DFT results

crystal; symmetry; method; mean distance from Cr to its 8 nearest neighbours [Å]
Cr3W2; C2/m; r2SCAN; 2.582